DFT results

r2SCAN+D4 predicts that AlH2(BH4) (Pban) has a volume of 7.1 Å^3/atom. r2SCAN+U predicts that CoPO4 (cobalt(III) phosphate) (Cc) has a volume of 15.5 Å^3/atom. DFT (r2SCAN) gives Li2Cr2Si2O11 (P1) a volume of 14.0 Å^3/atom. DFT (r2SCAN) gives LiBeNbO3 (P3m1) (no spin) a volume of 9.1 Å^3/atom. r2SCAN+rVV10 predicts that Na2MnSe2 (Ibam) has a volume of 23.5 Å^3/atom. r2SCAN+rVV10 gives LiInTeSe (I212121) a volume of 29.1 Å^3/atom. DFT (r2SCAN) predicts that KI3 (potassium triiodide) (Amm2) has a volume of 50.5 Å^3/atom. r2SCAN+rVV10 predicts that AgRuF6 (P42/mcm) has a volume of 13.4 Å^3/atom.